Within r2SCAN+D3(BJ), TiPt2Se4Te2 (space group P-3m1) (-1% uniaxial strain along [11-20]) is found to have a computed band gap of 0.00 eV.
cubic SnCuLa (space group F-43m, #216) was studied in OFR2, where its computed band gap equals 0.00 eV.
CsRbV2N4 (space group F-43m) (+1% uniaxial strain along [110]) was studied in PBEsol, where its computed band gap equals 0.56 eV.
Within LDA, PdCu2Ga (space group P4/mmm) is found to have a computed band gap of 0.00 eV.
La3LuO6 (space group P3m1) (+1.2% uniaxial strain along [0001]) was studied in DSH+SOC, where its computed band gap equals 6.48 eV.
Within r2SCAN+SOC, Hf2V2C3 (space group I4/mmm) is found to have a computed band gap of 0.00 eV.
Within HSE12, monoclinic vanadium pentasulfide (space group P21/m, #11) is found to have a computed band gap of 0.59 eV.
Within AM05, Hf2TaC2N (space group I4mm) is found to have a computed band gap of 0.00 eV.
W2V2Ge3Si5 (space group P4mm) was studied in HSE06, where its computed band gap equals 0.00 eV.
Within rev-vdW-DF2, tetragonal PbSnLa2O2 (space group P4mm, #99) is found to have a computed band gap of 0.00 eV.
Within GFN1-xTB (tight binding), Ge3C (space group R3m) (-0.75% uniaxial strain along [11-20]) is found to have a computed band gap of 0.00 eV.
monoclinic Pb2CaBr5Cl (space group Cm, #8) was studied in TASK, where its computed band gap equals 4.88 eV.